Simulation summary

Compound, Case, Method, Remark, Result
bimolecular surface reaction of Al(CH₃)₃ and MoOF₄ adsorbates to Al(CH₃)₃F and MoOF₃ adsorbates on the (110) face of molybdenum, -, harmonic transition-state theory on optB88-vdW//rev-vdW-DF2, "the same calculation in rev-vdW-DF2 missed its lab check on barriers; the barrier may be too low, as DFT didn't follow the whole path", "log10(kf/s⁻¹) at 200 °C, per site at unit coverages 10.4; log10(kf/s⁻¹) at 300 °C, per site at unit coverages 10.9; log10(kf/s⁻¹) at 400 °C, per site at unit coverages 11.3; lg(k_rev/s⁻¹) at 300 °C, site-normalised, unit coverages 5.7"
the reaction Ru(PhEt)(chd)* + O* → Ru(cyclo[C(CHCH3)CHCHCHCHCH])(chd)* + OH* on Ru(0001) precovered with 5.0 O per nm², "1.59 nm² cell, PhEt: ethylbenzene, chd: 1,3-cyclohexadiene", harmonic transition-state theory on r2SCAN+rVV10//rev-vdW-DF2, "the same calculation in rev-vdW-DF2 missed its lab check on clean surfaces' barriers; may be too fast, as any rise to the separated fragments isn't counted", "log10(kf/s⁻¹) at 200 °C, per site at unit coverages -2.0; log10(kf/s⁻¹) at 300 °C, per site at unit coverages 0.8; log10(kf/s⁻¹) at 400 °C, per site at unit coverages 2.7"